Y6Se2S3 in P-1 by LDA -> D(E) averaged from about 0.4 eV below to about 0.4 eV above E_F 0.601 states/eV per atom
Mg3Hf2 in R-3m, titanium-on-hafnium substitution (Ti_{Hf}), 1 out of 14 by r²SCAN -> D(E) averaged from about 0.4 eV below to about 0.4 eV above E_F 0.597 states/eV per atom
NbW3CN3 in P-6m2, antimony-on-tungsten substitution (Sb_{W}), 1 out of 9 by GGA-PBEsol -> D(E) averaged from about 0.4 eV below to about 0.4 eV above E_F 0.355 states/eV per atom
VMo2NbSe8 in P-6m2, neutral Mo vacancy, 36-atom cell by HSE -> D(E) averaged from about 0.4 eV below to about 0.4 eV above E_F 0.175 states/eV per atom, spin polarization around the Fermi energy 3.18 %, total magnetic moment per cell 10.01 μB, maximum site-projected spin moment 1.418 μB
CaMg2Au2 in P4/mmm, neutral vacant calcium site (Va_{Ca}), simulation box of 30 atoms by optPBE-vdW -> D(E) averaged from about 0.4 eV below to about 0.4 eV above E_F 0.442 states/eV per atom
TaVFe4 in F-43m, ruthenium-on-iron substitution (Ru_{Fe}), 1 out of 16 by optB88-vdW (remark: doubtful) -> D(E) averaged from about 0.4 eV below to about 0.4 eV above E_F 1.402 states/eV per atom, spin polarization around the Fermi energy -4.12 %, total magnetic moment per cell 9.449 μB, maximum site-projected spin moment 0.939 μB
W2RuIr in C2/m by r²SCAN -> D(E) averaged from about 0.4 eV below to about 0.4 eV above E_F 0.825 states/eV per atom, ΔH_mix relative to WIr (Pmma) and WRu (Pmma) -9.596 meV atom⁻¹
L12 Ni3Sn, titanium-on-tin substitution (Ti_{Sn}), 25% Ti-doped by HSE -> D(E) averaged from about 0.4 eV below to about 0.4 eV above E_F 0.330 states/eV per atom
Sn4Ge5Si7 in Cm by GGA-PBEsol -> D(E) averaged from about 0.4 eV below to about 0.4 eV above E_F 0.087 states/eV per atom
RuCoPbO6 in P312 by r²SCAN+rVV10 -> D(E) averaged from about 0.4 eV below to about 0.4 eV above E_F 0.406 states/eV per atom, spin polarization around the Fermi energy 47.53 %, maximum site-projected spin moment 1.027 μB
BaMgAu2Zn2 in C2/m by MS-B86bl -> D(E) averaged from about 0.4 eV below to about 0.4 eV above E_F 0.440 states/eV per atom
PtNi2Ag3O6 in C2/m by r²SCAN -> D(E) averaged from about 0.4 eV below to about 0.4 eV above E_F 0.328 states/eV per atom, spin polarization around the Fermi energy 89.42 %, maximum site-projected spin moment 1.374 μB
SnPtS2Te2 in P3m1, bromine-on-sulfur substitution (Br_{S}) (site 1 of 2), 1 out of 8 by rVV10 (remark: doubtful: it relaxed to a cell whose proportions differ from the given one's by over 8%) -> D(E) averaged from about 0.4 eV below to about 0.4 eV above E_F 0.472 states/eV per atom
Y2Co12P7 in P-6 by BEEF-vdW -> D(E) averaged from about 0.4 eV below to about 0.4 eV above E_F 0.699 states/eV per atom, spin polarization around the Fermi energy -18.20 %, maximum site-projected spin moment 0.969 μB
Zr2V3Ru in P6_3/mmc, titanium-on-zirconium substitution (Ti_{Zr}), 1 out of 12 by HSE -> D(E) averaged from about 0.4 eV below to about 0.4 eV above E_F 0.657 states/eV per atom
Y6Ni6Al2Ga in Immm by r²SCAN -> D(E) averaged from about 0.4 eV below to about 0.4 eV above E_F 0.716 states/eV per atom, ΔH_mix relative to Y2Ni2Ga (Immm) and Y2Ni2Al (Immm) -0.345 meV atom⁻¹
CrPt5 in Amm2, manganese-on-chromium substitution (Mn_{Cr}), 1 out of 6 by GGA-PBEsol -> D(E) averaged from about 0.4 eV below to about 0.4 eV above E_F 1.304 states/eV per atom, spin polarization around the Fermi energy -3.90 %, total magnetic moment per cell 2.383 μB, maximum site-projected spin moment 3.714 μB
A15 Nb3Si in Pm-3n, Pt substituting for Si, 1 in 8 by r²SCAN-L -> D(E) averaged from about 0.4 eV below to about 0.4 eV above E_F 0.992 states/eV per atom
Ti2TaNbC4 in I4/mmm by r²SCAN+rVV10+SOC -> D(E) averaged from about 0.4 eV below to about 0.4 eV above E_F 0.283 states/eV per atom
Zr4InC2S in P-6m2, neutral vacant zirconium site (Va_{Zr}) (site 1 of 2), simulation box of 32 atoms by HSE -> D(E) averaged from about 0.4 eV below to about 0.4 eV above E_F 0.246 states/eV per atom
Rh3In in I4/mmm, thallium-on-indium substitution (Tl_{In}), 1 out of 8 by r²SCAN -> D(E) averaged from about 0.4 eV below to about 0.4 eV above E_F 0.985 states/eV per atom
Zr2AuAl2 in C2/m, cadmium-on-gold substitution (Cd_{Au}), 1 out of 6 by OFR2 -> D(E) averaged from about 0.4 eV below to about 0.4 eV above E_F 0.604 states/eV per atom
Sc2Pt4AlGe in Amm2, iridium-on-platinum substitution (Ir_{Pt}) (next to 1 Al, 2 Ge, 4 Pt and 4 Sc), 1 out of 12 by GGA-PBEsol -> D(E) averaged from about 0.4 eV below to about 0.4 eV above E_F 0.352 states/eV per atom
Mg4Pd9AuP4 in Cm, two widely spaced dopants by HSE -> D(E) averaged from about 0.4 eV below to about 0.4 eV above E_F 0.190 states/eV per atom
La3HfBi5 in P6_3/mcm, zirconium-on-lanthanum substitution (Zr_{La}), 1 out of 12 by r²SCAN+SOC (remark: doubtful) -> D(E) averaged from about 0.4 eV below to about 0.4 eV above E_F 0.317 states/eV per atom
Y3Cu7Zn2 in C2/m, tantalum-on-yttrium substitution (Ta_{Y}) (16-fold site), 1 out of 9 by r²SCAN -> D(E) averaged from about 0.4 eV below to about 0.4 eV above E_F 0.586 states/eV per atom
Ti4Co7Ge6 in Im-3m by optPBE-vdW -> D(E) averaged from about 0.4 eV below to about 0.4 eV above E_F 0.785 states/eV per atom
Y3Pt2Au3 in P31m by HISS -> D(E) averaged from about 0.4 eV below to about 0.4 eV above E_F 0.449 states/eV per atom
B19 TiPd in Pmma, Co substituting for Pd, 12.5% Co by r²SCAN -> D(E) averaged from about 0.4 eV below to about 0.4 eV above E_F 1.032 states/eV per atom
Cr2AlC MAX phase in P63/mmc by TM -> D(E) averaged from about 0.4 eV below to about 0.4 eV above E_F 0.835 states/eV per atom
Co6SiGe2 in P-62m, arsenic-on-germanium substitution (As_{Ge}), 1 out of 6 by LDA -> D(E) averaged from about 0.4 eV below to about 0.4 eV above E_F 1.332 states/eV per atom, spin polarization around the Fermi energy -48.39 %, total magnetic moment per cell 14.4 μB, maximum site-projected spin moment 0.872 μB
Hf4Ti2Al3C3 in C2/c by vdW-DF3-opt1 -> D(E) averaged from about 0.4 eV below to about 0.4 eV above E_F 0.383 states/eV per atom